Relaxed structures from a DFT study of the N-terminated rock-salt TaN(111) / bcc Mo(110) junction

They can include metastable forms and reference structures, such as a clean host or a free molecule. Learned potentials proposed many of the starting structures, and made any amorphous part.

The stack (30 Mo, 20 N and 20 Ta atoms), relaxed in r2SCAN under constraints:
70
Lattice="5.421 0 0 -2.7105 7.745 0 0 0 33" pbc="T T F"
Ta 1.861 0 6.5
Ta 4.571 1.549 6.5
Ta 1.861 3.098 6.5
Ta -0.85 4.647 6.5
Ta 1.861 6.196 6.5
N 3.661 0 7.766
N 0.95 1.549 7.766
N 3.661 3.098 7.766
N 0.95 4.647 7.766
N -1.76 6.196 7.766
Ta 0.04 0 9.033
Ta 2.751 1.549 9.033
Ta 0.04 3.098 9.033
Ta 2.751 4.647 9.033
Ta 0.04 6.196 9.033
N 4.508 1.515 10.172
N 1.918 0.005 10.318
N 1.944 3.134 10.31
N -0.876 4.748 10.319
N 1.781 6.11 10.285
Ta 0.881 1.607 11.517
Ta 3.859 0.037 11.616
Ta 3.879 3.042 11.555
Ta -1.894 6.318 11.648
Ta 0.919 4.584 11.701
N 2.907 4.568 12.713
N 0.021 6.313 12.682
N 2.737 1.566 12.76
N 0.054 0.212 13.011
N -0.03 2.957 13.016
Ta 1.886 3.189 13.993
Ta 1.863 6.128 13.999
Ta -0.763 4.742 14.101
Ta -0.87 7.597 14.172
Ta 4.713 1.583 14.634
N 0.937 7.703 15.039
N 3.626 3.19 15.092
N 1.227 1.578 15.266
N 1.015 4.625 15.402
N -1.856 6.191 15.399
Mo 0.625 0.305 16.977
Mo 1.273 2.938 16.951
Mo -0.42 5.457 16.95
Mo 3.335 0.298 17.059
Mo 4.069 2.914 17.074
Mo 2.296 5.485 17.053
Mo -0.378 1.602 19.238
Mo 2.308 1.617 19.221
Mo 3.186 4.212 19.203
Mo -1.288 6.779 19.236
Mo 1.425 6.769 19.181
Mo 0.484 4.197 19.255
Mo 0.501 0.317 21.444
Mo 1.409 2.9 21.447
Mo -0.394 5.482 21.44
Mo 3.216 0.326 21.464
Mo 4.113 2.892 21.469
Mo 2.312 5.479 21.459
Mo -0.401 1.609 23.687
Mo 2.309 1.609 23.687
Mo 0.502 4.191 23.687
Mo 3.213 4.191 23.687
Mo -1.305 6.772 23.687
Mo 1.406 6.772 23.687
Mo 0.502 0.318 25.919
Mo 3.213 0.318 25.919
Mo 1.406 2.9 25.919
Mo 4.116 2.9 25.919
Mo -0.401 5.482 25.919
Mo 2.309 5.482 25.919

The stack (30 Mo, 20 N and 20 Ta atoms), relaxed in r2SCAN under constraints:
70
Lattice="5.421 0 0 -2.7105 7.745 0 0 0 33" pbc="T T F"
Ta 1.861 0 6.5
Ta 4.571 1.549 6.5
Ta 1.861 3.098 6.5
Ta -0.85 4.647 6.5
Ta 1.861 6.196 6.5
N 3.661 0 7.766
N 0.95 1.549 7.766
N 3.661 3.098 7.766
N 0.95 4.647 7.766
N -1.76 6.196 7.766
Ta 0.04 0 9.033
Ta 2.751 1.549 9.033
Ta 0.04 3.098 9.033
Ta 2.751 4.647 9.033
Ta 0.04 6.196 9.033
N 4.457 1.714 10.246
N 1.843 6.184 10.242
N 1.866 3.118 10.3
N -0.779 4.597 10.284
N -0.857 7.59 10.307
Ta 0.867 1.444 11.408
Ta 3.782 0.074 11.492
Ta -1.851 5.985 11.624
Ta 1.046 4.688 11.658
Ta 3.732 3.136 11.798
N 2.678 1.537 12.694
N 0.114 3.055 12.709
N 0.034 6.293 12.702
N -2.636 7.668 12.733
N 2.883 4.56 13.031
Ta 1.775 6.09 14.001
Ta 1.745 3.133 14.08
Ta -0.905 7.7 14.15
N 0.947 1.517 15.058
N -1.868 6.296 15.129
N 0.82 7.633 15.105
N 0.929 4.629 15.188
N 3.417 3.013 15.618
Ta 4.556 1.376 15.816
Ta -0.944 4.701 15.792
Mo 3.235 3.001 17.944
Mo 2.319 0.446 18.088
Mo 0.535 3.042 18.137
Mo 1.392 5.595 18.055
Mo -1.33 5.668 18.212
Mo 5.024 0.415 18.268
Mo 1.454 1.754 20.271
Mo 4.103 1.766 20.309
Mo -0.399 4.3 20.273
Mo 2.308 4.352 20.278
Mo 0.494 6.904 20.294
Mo -2.209 6.908 20.382
Mo 2.321 0.466 22.545
Mo 5.025 0.458 22.53
Mo 0.507 3.039 22.528
Mo 3.218 3.041 22.532
Mo -1.302 5.621 22.542
Mo 1.395 5.606 22.543
Mo 1.409 1.747 24.771
Mo 4.119 1.747 24.771
Mo -0.398 4.328 24.771
Mo 2.312 4.328 24.771
Mo -2.205 6.91 24.771
Mo 0.505 6.91 24.771
Mo 2.312 0.456 27.003
Mo 5.022 0.456 27.003
Mo 0.505 3.038 27.003
Mo 3.216 3.038 27.003
Mo -1.302 5.619 27.003
Mo 1.409 5.619 27.003

The stack (30 Mo, 20 N and 20 Ta atoms), relaxed in r2SCAN under constraints:
70
Lattice="5.421 0 0 -2.7105 7.745 0 0 0 33" pbc="T T F"
Ta 1.861 0 6.5
Ta 4.571 1.549 6.5
Ta 1.861 3.098 6.5
Ta -0.85 4.647 6.5
Ta 1.861 6.196 6.5
N 3.661 0 7.766
N 0.95 1.549 7.766
N 3.661 3.098 7.766
N 0.95 4.647 7.766
N -1.76 6.196 7.766
Ta 0.04 0 9.033
Ta 2.751 1.549 9.033
Ta 0.04 3.098 9.033
Ta 2.751 4.647 9.033
Ta 0.04 6.196 9.033
N 1.909 0.011 10.253
N 4.434 1.734 10.279
N 1.877 3.092 10.293
N -0.98 4.491 10.272
N 2.008 6.169 10.285
Ta 3.843 0.027 11.462
Ta 0.837 1.468 11.495
Ta 0.875 4.71 11.496
Ta -1.438 6.168 11.563
Ta 3.656 3.125 11.905
N 0.049 3.099 12.525
N 2.707 1.472 12.649
N 2.761 4.741 12.66
N -2.526 7.675 12.738
N 0.203 6.312 12.791
Ta 1.992 6.166 14.062
Ta 1.96 0.359 14.32
N -1.686 6.421 15.052
N 0.995 7.636 15.139
N 0.744 1.657 15.159
N 1.164 4.735 15.197
Ta 4.418 1.472 16.074
Ta 1.835 3.062 16.059
N 3.828 3.489 16.127
Ta -0.574 5.162 16.078
Mo 3.668 3.549 18.348
Mo 1.826 6.165 18.41
Mo 0.045 0.978 18.548
Mo 2.726 0.999 18.483
Mo 0.939 3.598 18.503
Mo -0.873 6.187 18.584
Mo 1.875 2.282 20.674
Mo 4.543 2.297 20.686
Mo 0.022 4.866 20.685
Mo 2.725 4.887 20.655
Mo 0.954 7.441 20.676
Mo -1.783 7.46 20.724
Mo 0.041 0.999 22.911
Mo 2.753 1.003 22.92
Mo 0.937 3.581 22.913
Mo 3.644 3.58 22.911
Mo -0.869 6.159 22.909
Mo 1.835 6.157 22.92
Mo 1.841 2.291 25.148
Mo 4.551 2.291 25.148
Mo 0.034 4.872 25.148
Mo 2.744 4.872 25.148
Mo -1.773 7.454 25.148
Mo 0.937 7.454 25.148
Mo 0.034 1 27.379
Mo 2.744 1 27.379
Mo 0.937 3.581 27.379
Mo 3.648 3.581 27.379
Mo -0.87 6.163 27.379
Mo 1.841 6.163 27.379

The stack (30 Mo, 20 N and 20 Ta atoms), relaxed in r2SCAN under constraints:
70
Lattice="5.421 0 0 -2.7105 7.745 0 0 0 33" pbc="T T F"
Ta 1.861 0 6.5
Ta 4.571 1.549 6.5
Ta 1.861 3.098 6.5
Ta -0.85 4.647 6.5
Ta 1.861 6.196 6.5
N 3.661 0 7.766
N 0.95 1.549 7.766
N 3.661 3.098 7.766
N 0.95 4.647 7.766
N -1.76 6.196 7.766
Ta 0.04 0 9.033
Ta 2.751 1.549 9.033
Ta 0.04 3.098 9.033
Ta 2.751 4.647 9.033
Ta 0.04 6.196 9.033
N 2.046 -0.001 10.281
N 4.4 1.586 10.298
N 1.886 3.187 10.293
N -0.821 4.556 10.294
N 1.688 6.156 10.299
Ta 0.858 1.436 11.395
Ta -1.853 6.307 11.394
Ta 3.603 3.097 11.87
Ta 0.893 4.643 11.881
Ta 0.852 7.742 11.903
N 5.382 -0.001 12.545
N 2.667 1.575 12.598
N 0.002 3.062 12.556
N 2.717 4.679 12.553
N -0.046 6.167 12.596
N 0.917 4.655 15.431
N -1.791 6.23 15.449
N 0.841 1.586 15.478
N 3.573 3.147 15.46
N 0.909 7.685 15.493
Ta 4.438 1.562 16.221
Ta -0.894 4.674 16.236
Ta 1.809 0.064 16.252
Ta 1.866 6.126 16.326
Ta 1.778 3.106 16.371
Mo 3.243 4.365 18.745
Mo 2.47 1.73 18.757
Mo -0.25 1.762 18.801
Mo 0.57 4.327 18.781
Mo -1.24 6.874 18.782
Mo 1.446 6.981 18.826
Mo 0.603 0.476 21.026
Mo 3.297 0.468 21.029
Mo 4.201 3.047 21.023
Mo 1.502 3.061 21.018
Mo -0.331 5.628 21.01
Mo 2.384 5.618 21.02
Mo -0.312 1.761 23.241
Mo 2.398 1.758 23.247
Mo 0.59 4.338 23.246
Mo 3.299 4.336 23.244
Mo -1.223 6.918 23.244
Mo 1.49 6.922 23.243
Mo 0.588 0.467 25.48
Mo 3.298 0.467 25.48
Mo 1.491 3.049 25.48
Mo 4.202 3.049 25.48
Mo -0.316 5.631 25.48
Mo 2.395 5.631 25.48
Mo -0.316 1.758 27.712
Mo 2.395 1.758 27.712
Mo 0.588 4.34 27.712
Mo 3.298 4.34 27.712
Mo -1.219 6.921 27.712
Mo 1.491 6.921 27.712

The stack (30 Mo, 20 N and 20 Ta atoms), relaxed in r2SCAN under constraints:
70
Lattice="5.421 0 0 -2.7105 7.745 0 0 0 33" pbc="T T F"
Ta 1.861 0 6.5
Ta 4.571 1.549 6.5
Ta 1.861 3.098 6.5
Ta -0.85 4.647 6.5
Ta 1.861 6.196 6.5
N 3.661 0 7.766
N 0.95 1.549 7.766
N 3.661 3.098 7.766
N 0.95 4.647 7.766
N -1.76 6.196 7.766
Ta 0.04 0 9.033
Ta 2.751 1.549 9.033
Ta 0.04 3.098 9.033
Ta 2.751 4.647 9.033
Ta 0.04 6.196 9.033
N -0.918 4.612 10.175
N 1.839 0.099 10.321
N 4.487 1.465 10.283
N 1.926 3.103 10.316
N 1.945 6.234 10.316
Ta 0.884 4.697 11.512
Ta 0.815 1.676 11.634
Ta 3.861 3.134 11.62
Ta -1.536 6.145 11.558
Ta 0.925 7.691 11.709
N 2.725 1.668 12.683
N -2.503 7.673 12.72
N 2.739 4.663 12.757
N 0.059 3.306 13.014
N -0.017 6.052 13.011
Ta 4.575 1.48 14.002
Ta 1.896 6.286 13.993
Ta 1.967 0.093 14.103
Ta 1.849 2.953 14.172
Ta -0.697 4.681 14.636
N 3.652 3.061 15.04
N -1.784 6.286 15.091
N 1.237 4.677 15.267
N 0.868 1.545 15.394
N 1.028 7.72 15.409
Mo 1.286 6.039 16.95
Mo 2.304 0.812 16.955
Mo 0.636 3.406 16.978
Mo 5.022 0.84 17.054
Mo 3.348 3.396 17.063
Mo -1.34 6.013 17.074
Mo 1.435 2.133 19.239
Mo 4.149 2.124 19.184
Mo -0.365 4.701 19.239
Mo 2.321 4.716 19.223
Mo -2.222 7.311 19.203
Mo 0.497 7.296 19.256
Mo 2.33 0.838 21.442
Mo 0.514 3.418 21.446
Mo 1.422 6.001 21.449
Mo 5.035 0.835 21.46
Mo 3.229 3.428 21.466
Mo -1.295 5.993 21.47
Mo 1.419 2.129 23.689
Mo 4.13 2.129 23.689
Mo -0.388 4.711 23.689
Mo 2.323 4.711 23.689
Mo -2.195 7.293 23.689
Mo 0.516 7.293 23.689
Mo 2.323 0.838 25.921
Mo 5.033 0.838 25.921
Mo 0.516 3.42 25.921
Mo 3.226 3.42 25.921
Mo -1.291 6.002 25.921
Mo 1.419 6.002 25.921

The stack (30 Mo, 20 N and 20 Ta atoms), relaxed in r2SCAN under constraints:
70
Lattice="5.421 0 0 -2.7105 7.745 0 0 0 33" pbc="T T F"
Ta 1.861 0 6.5
Ta 4.571 1.549 6.5
Ta 1.861 3.098 6.5
Ta -0.85 4.647 6.5
Ta 1.861 6.196 6.5
N 3.661 0 7.766
N 0.95 1.549 7.766
N 3.661 3.098 7.766
N 0.95 4.647 7.766
N -1.76 6.196 7.766
Ta 0.04 0 9.033
Ta 2.751 1.549 9.033
Ta 0.04 3.098 9.033
Ta 2.751 4.647 9.033
Ta 0.04 6.196 9.033
N 4.499 1.564 10.198
N 2.006 0.057 10.345
N 2.019 3.074 10.34
N -0.941 4.686 10.273
N 1.752 6.108 10.285
Ta -1.832 6.327 11.42
Ta 0.883 1.581 11.479
Ta 0.855 4.49 11.474
Ta 3.89 0.003 11.566
Ta 3.883 3.089 11.615
N 2.811 4.642 12.745
N 2.813 1.547 12.847
N 0.097 6.2 12.765
N 0.211 0.057 12.904
N 0.195 3.029 12.997
Ta -0.758 4.642 14.191
Ta 1.953 6.186 14.154
Ta -0.74 7.731 14.241
Ta 4.669 1.539 14.291
Ta 1.964 3.086 14.271
N 2.865 4.694 15.29
N -2.578 7.68 15.349
N 0.178 6.147 15.411
N 2.885 1.525 15.555
N 0.094 3.148 15.606
Mo -0.253 4.821 17.122
Mo 0.422 7.46 17.093
Mo 1.535 2.294 17.161
Mo 4.231 2.252 17.212
Mo 2.506 4.827 17.259
Mo -2.161 7.467 17.273
Mo -0.327 0.996 19.38
Mo 2.399 0.984 19.423
Mo 0.599 3.568 19.41
Mo 3.326 3.557 19.391
Mo -1.193 6.148 19.431
Mo 1.486 6.151 19.391
Mo 1.499 2.273 21.624
Mo 4.214 2.274 21.644
Mo -0.306 4.853 21.625
Mo 2.402 4.863 21.643
Mo -2.116 7.425 21.642
Mo 0.602 7.442 21.629
Mo -0.306 0.983 23.867
Mo 2.405 0.983 23.867
Mo 0.598 3.564 23.867
Mo 3.308 3.564 23.867
Mo -1.209 6.146 23.867
Mo 1.501 6.146 23.867
Mo 1.501 2.273 26.099
Mo 4.212 2.273 26.099
Mo -0.306 4.855 26.099
Mo 2.405 4.855 26.099
Mo -2.113 7.437 26.099
Mo 0.598 7.437 26.099

The stack (30 Mo, 20 N and 20 Ta atoms), relaxed in r2SCAN under constraints:
70
Lattice="5.421 0 0 -2.7105 7.745 0 0 0 33" pbc="T T F"
Ta 1.861 0 6.5
Ta 4.571 1.549 6.5
Ta 1.861 3.098 6.5
Ta -0.85 4.647 6.5
Ta 1.861 6.196 6.5
N 3.661 0 7.766
N 0.95 1.549 7.766
N 3.661 3.098 7.766
N 0.95 4.647 7.766
N -1.76 6.196 7.766
Ta 0.04 0 9.033
Ta 2.751 1.549 9.033
Ta 0.04 3.098 9.033
Ta 2.751 4.647 9.033
Ta 0.04 6.196 9.033
N 4.514 1.28 10.297
N 1.79 3.377 10.301
N -0.856 4.747 10.332
N 1.781 6.198 10.259
N -0.852 7.643 10.33
Ta 1.046 1.659 11.312
Ta 3.74 2.983 11.311
Ta 0.998 4.791 11.839
Ta -2.115 6.194 11.819
Ta 0.993 7.608 11.832
N 0.203 0.331 12.668
N 2.902 4.306 12.684
N -0.299 6.202 12.727
N 2.74 1.583 12.783
N 0.025 3.056 12.773
Ta 1.817 0.042 14.143
Ta 4.566 1.567 14.14
Ta -0.905 4.592 14.121
Ta 1.847 3.066 14.157
Ta 1.74 6.18 14.893
N 0.085 0.107 15.241
N 2.795 4.522 15.276
N -0.24 6.184 15.392
N 2.78 1.51 15.516
N 0.001 3.119 15.514
Mo 1.383 2.303 17.083
Mo -0.333 4.823 17.063
Mo 0.334 7.473 17.121
Mo 4.099 2.264 17.176
Mo 2.309 4.848 17.242
Mo -2.371 7.463 17.225
Mo 4.957 0.995 19.333
Mo 3.195 3.541 19.347
Mo 2.251 0.984 19.38
Mo 0.471 3.564 19.392
Mo -1.344 6.143 19.375
Mo 1.333 6.153 19.392
Mo 1.353 2.277 21.586
Mo 4.067 2.279 21.605
Mo -0.452 4.855 21.594
Mo 2.266 4.866 21.615
Mo -2.256 7.433 21.613
Mo 0.458 7.444 21.592
Mo 2.263 0.985 23.834
Mo 4.973 0.985 23.834
Mo 0.456 3.566 23.834
Mo 3.166 3.566 23.834
Mo -1.351 6.148 23.834
Mo 1.359 6.148 23.834
Mo 1.359 2.275 26.066
Mo 4.07 2.275 26.066
Mo -0.448 4.857 26.066
Mo 2.263 4.857 26.066
Mo -2.255 7.439 26.066
Mo 0.456 7.439 26.066

One of the parted halves (20 N and 20 Ta atoms), relaxed in r2SCAN with the first 15 atoms held:
40
Lattice="5.421 0 0 -2.7105 7.745 0 0 0 33" pbc="T T F"
Ta 1.861 0 6.5
Ta 4.571 1.549 6.5
Ta 1.861 3.098 6.5
Ta -0.85 4.647 6.5
Ta 1.861 6.196 6.5
N 3.661 0 7.766
N 0.95 1.549 7.766
N 3.661 3.098 7.766
N 0.95 4.647 7.766
N -1.76 6.196 7.766
Ta 0.04 0 9.033
Ta 2.751 1.549 9.033
Ta 0.04 3.098 9.033
Ta 2.751 4.647 9.033
Ta 0.04 6.196 9.033
N 4.517 1.549 10.19
N -0.917 4.728 10.237
N 1.789 6.11 10.239
N 1.923 0.035 10.273
N 1.924 3.064 10.271
Ta 0.861 4.531 11.536
Ta -1.848 6.304 11.532
Ta 0.868 1.55 11.553
Ta 3.783 3.114 11.557
Ta 1.075 7.727 11.553
N 2.774 1.549 12.835
N 2.74 4.645 12.839
N 0.03 6.195 12.837
N 0.061 0.047 12.958
N 0.056 3.049 12.962
Ta 3.619 3.108 14.334
Ta 0.91 4.635 14.31
Ta -1.803 6.195 14.307
Ta 0.908 7.721 14.329
Ta 0.866 1.541 14.394
N 4.502 1.545 15.205
N 1.837 3.096 15.17
N -0.862 4.649 15.158
N 1.848 6.19 15.158
N -0.872 7.739 15.17

One of the parted halves (20 N and 20 Ta atoms), relaxed in r2SCAN with the first 15 atoms held:
40
Lattice="5.421 0 0 -2.7105 7.745 0 0 0 33" pbc="T T F"
Ta 1.861 0 6.5
Ta 4.571 1.549 6.5
Ta 1.861 3.098 6.5
Ta -0.85 4.647 6.5
Ta 1.861 6.196 6.5
N 3.661 0 7.766
N 0.95 1.549 7.766
N 3.661 3.098 7.766
N 0.95 4.647 7.766
N -1.76 6.196 7.766
Ta 0.04 0 9.033
Ta 2.751 1.549 9.033
Ta 0.04 3.098 9.033
Ta 2.751 4.647 9.033
Ta 0.04 6.196 9.033
N -0.855 4.651 10.185
N 4.684 1.587 10.291
N 1.752 3.242 10.298
N -0.958 7.595 10.269
N 1.879 6.147 10.351
Ta 3.61 0.116 11.413
Ta 1.152 1.525 11.46
Ta 3.613 3.115 11.476
Ta 0.746 4.693 11.695
Ta -1.706 6.051 11.685
N 0.079 0.002 12.755
N 0.069 2.955 12.79
N 0.153 6.388 12.846
N 2.795 1.588 12.856
N 2.56 4.582 12.855
Ta -0.898 4.689 13.94
Ta -0.906 7.604 14.221
Ta 4.54 1.565 14.275
Ta 1.757 6.114 14.309
Ta 1.847 3.077 14.351
N 3.639 0.021 15.097
N 0.926 1.505 15.084
N 3.629 3.064 15.099
N 0.895 4.592 15.134
N -1.86 6.205 15.125

One of the parted halves (30 Mo atoms), relaxed in r2SCAN with the first 12 atoms held:
30
Lattice="5.421 0 0 -2.7105 7.745 0 0 0 33" pbc="T T F"
Mo -0.306 0.983 23.867
Mo 2.405 0.983 23.867
Mo 0.598 3.564 23.867
Mo 3.308 3.564 23.867
Mo -1.209 6.146 23.867
Mo 1.501 6.146 23.867
Mo 1.501 2.273 26.099
Mo 4.212 2.273 26.099
Mo -0.306 4.855 26.099
Mo 2.405 4.855 26.099
Mo -2.113 7.437 26.099
Mo 0.598 7.437 26.099
Mo 1.5 2.274 17.266
Mo 4.21 2.274 17.266
Mo -0.307 4.856 17.266
Mo 2.403 4.856 17.266
Mo -2.114 7.438 17.265
Mo 0.596 7.437 17.267
Mo -0.307 0.983 19.391
Mo 2.404 0.983 19.391
Mo 0.597 3.565 19.391
Mo 3.308 3.564 19.391
Mo -1.21 6.146 19.391
Mo 1.5 6.146 19.391
Mo 1.501 2.274 21.635
Mo 4.211 2.273 21.635
Mo -0.306 4.855 21.635
Mo 2.404 4.855 21.635
Mo -2.113 7.437 21.635
Mo 0.597 7.437 21.635

The stack (30 Mo, 20 N and 20 Ta atoms), relaxed in r2SCAN under constraints:
70
Lattice="5.421 0 0 -2.7105 7.745 0 0 0 33" pbc="T T F"
Ta 1.861 0 6.5
Ta 4.571 1.549 6.5
Ta 1.861 3.098 6.5
Ta -0.85 4.647 6.5
Ta 1.861 6.196 6.5
N 3.661 0 7.766
N 0.95 1.549 7.766
N 3.661 3.098 7.766
N 0.95 4.647 7.766
N -1.76 6.196 7.766
Ta 0.04 0 9.033
Ta 2.751 1.549 9.033
Ta 0.04 3.098 9.033
Ta 2.751 4.647 9.033
Ta 0.04 6.196 9.033
N 1.841 0 10.299
N 4.551 1.549 10.299
N 1.841 3.098 10.299
N -0.87 4.647 10.299
N 1.841 6.196 10.299
Ta 3.641 0 11.565
Ta 0.93 1.549 11.565
Ta 3.641 3.098 11.565
Ta 0.93 4.647 11.565
Ta -1.78 6.196 11.565
N 0.02 0 12.831
N 2.731 1.549 12.831
N 0.02 3.098 12.831
N 2.731 4.647 12.831
N 0.02 6.196 12.831
Ta 4.553 1.508 14.009
Ta 1.969 3.101 14.21
Ta 1.951 0.01 14.29
Ta 1.726 5.939 14.257
Ta -1.078 4.464 14.359
N -1.854 6.264 14.956
N 0.897 1.499 15.08
N 1.071 7.679 15.225
N 0.784 4.495 15.446
N 3.762 2.768 15.538
Mo 2.319 3.797 16.849
Mo 0.643 6.364 16.934
Mo 4.116 1.181 16.999
Mo -2.044 6.335 17.011
Mo 1.356 1.191 17.062
Mo -0.397 3.763 17.106
Mo 0.542 2.484 19.211
Mo 3.239 2.465 19.228
Mo -1.25 5.039 19.184
Mo 1.472 5.058 19.218
Mo -0.34 7.623 19.225
Mo 2.352 7.625 19.226
Mo 4.163 1.175 21.445
Mo -0.358 3.758 21.448
Mo 2.359 3.762 21.441
Mo 0.544 6.338 21.435
Mo 1.449 1.17 21.454
Mo -2.162 6.347 21.46
Mo 0.549 2.467 23.68
Mo 3.26 2.467 23.68
Mo -1.258 5.049 23.68
Mo 1.453 5.049 23.68
Mo -0.354 7.63 23.68
Mo 2.356 7.63 23.68
Mo 1.453 1.176 25.912
Mo 4.163 1.176 25.912
Mo -0.354 3.758 25.912
Mo 2.356 3.758 25.912
Mo -2.161 6.339 25.912
Mo 0.549 6.339 25.912

The stack (30 Mo, 20 N and 20 Ta atoms), relaxed in r2SCAN under constraints:
70
Lattice="5.421 0 0 -2.7105 7.745 0 0 0 33" pbc="T T F"
Ta 1.861 0 6.5
Ta 4.571 1.549 6.5
Ta 1.861 3.098 6.5
Ta -0.85 4.647 6.5
Ta 1.861 6.196 6.5
N 3.661 0 7.766
N 0.95 1.549 7.766
N 3.661 3.098 7.766
N 0.95 4.647 7.766
N -1.76 6.196 7.766
Ta 0.04 0 9.033
Ta 2.751 1.549 9.033
Ta 0.04 3.098 9.033
Ta 2.751 4.647 9.033
Ta 0.04 6.196 9.033
N 1.841 0 10.299
N 4.551 1.549 10.299
N 1.841 3.098 10.299
N -0.87 4.647 10.299
N 1.841 6.196 10.299
Ta 3.641 0 11.565
Ta 0.93 1.549 11.565
Ta 3.641 3.098 11.565
Ta 0.93 4.647 11.565
Ta -1.78 6.196 11.565
N 0.02 0 12.831
N 2.731 1.549 12.831
N 0.02 3.098 12.831
N 2.731 4.647 12.831
N 0.02 6.196 12.831
Ta -0.867 4.607 14.009
Ta 1.975 6.2 14.214
Ta 4.442 1.298 14.254
Ta 1.955 3.113 14.286
Ta -1.073 7.567 14.357
N 0.862 1.622 14.957
N 0.899 4.598 15.08
N 3.783 3.036 15.228
N 0.79 7.599 15.442
N -1.65 5.871 15.538
Mo 2.325 6.902 16.85
Mo 3.36 1.725 16.937
Mo 0.674 1.693 17.012
Mo -1.294 4.285 16.999
Mo 1.364 4.296 17.061
Mo -0.39 6.868 17.104
Mo 1.472 0.398 19.184
Mo 4.194 0.419 19.218
Mo -0.347 2.986 19.226
Mo 2.382 2.983 19.224
Mo 0.553 5.59 19.21
Mo 3.25 5.569 19.227
Mo 3.266 1.699 21.435
Mo -1.245 4.281 21.445
Mo -0.345 6.864 21.448
Mo 2.372 6.868 21.441
Mo 0.561 1.708 21.459
Mo 1.462 4.276 21.454
Mo 1.464 0.408 23.68
Mo 4.175 0.408 23.68
Mo -0.343 2.99 23.68
Mo 2.368 2.99 23.68
Mo 0.56 5.571 23.68
Mo 3.271 5.571 23.68
Mo 0.56 1.699 25.911
Mo 3.271 1.699 25.911
Mo -1.247 4.281 25.911
Mo 1.464 4.281 25.911
Mo -0.343 6.862 25.911
Mo 2.368 6.862 25.911

The stack (30 Mo, 20 N and 20 Ta atoms), relaxed in r2SCAN under constraints:
70
Lattice="5.421 0 0 -2.7105 7.745 0 0 0 33" pbc="T T F"
Ta 1.861 0 6.5
Ta 4.571 1.549 6.5
Ta 1.861 3.098 6.5
Ta -0.85 4.647 6.5
Ta 1.861 6.196 6.5
N 3.661 0 7.766
N 0.95 1.549 7.766
N 3.661 3.098 7.766
N 0.95 4.647 7.766
N -1.76 6.196 7.766
Ta 0.04 0 9.033
Ta 2.751 1.549 9.033
Ta 0.04 3.098 9.033
Ta 2.751 4.647 9.033
Ta 0.04 6.196 9.033
N 1.841 0 10.299
N 4.551 1.549 10.299
N 1.841 3.098 10.299
N -0.87 4.647 10.299
N 1.841 6.196 10.299
Ta 3.641 0 11.565
Ta 0.93 1.549 11.565
Ta 3.641 3.098 11.565
Ta 0.93 4.647 11.565
Ta -1.78 6.196 11.565
N 0.02 0 12.831
N 2.731 1.549 12.831
N 0.02 3.098 12.831
N 2.731 4.647 12.831
N 0.02 6.196 12.831
Ta -0.821 4.7 14.045
Ta 4.521 1.526 14.08
Ta 2.107 3.099 14.35
Ta 2.23 6.175 14.316
Ta 2.101 0.098 14.461
N 0.9 1.608 15
N 1.019 4.668 15.068
N 3.993 3.169 15.327
N -1.366 6.111 15.514
N 1.263 7.705 15.502
Mo 3.634 1.778 16.855
Mo 1.008 1.785 17.049
Mo -0.943 4.401 17.006
Mo 1.669 4.404 17.024
Mo 2.645 6.966 17.012
Mo -0.058 6.963 17.113
Mo 1.808 0.489 19.214
Mo 4.507 0.507 19.248
Mo -0.026 3.071 19.211
Mo 2.713 3.083 19.232
Mo -1.841 5.652 19.25
Mo 0.877 5.67 19.25
Mo 0.884 1.802 21.475
Mo 3.591 1.795 21.455
Mo -0.925 4.373 21.467
Mo 1.778 4.366 21.464
Mo -0.022 6.955 21.471
Mo 2.698 6.962 21.468
Mo 1.789 0.5 23.699
Mo 4.499 0.5 23.699
Mo -0.018 3.082 23.699
Mo 2.692 3.082 23.699
Mo -1.825 5.663 23.699
Mo 0.885 5.663 23.699
Mo 0.885 1.791 25.93
Mo 3.596 1.791 25.93
Mo -0.922 4.373 25.93
Mo 1.789 4.373 25.93
Mo -0.018 6.954 25.93
Mo 2.692 6.954 25.93
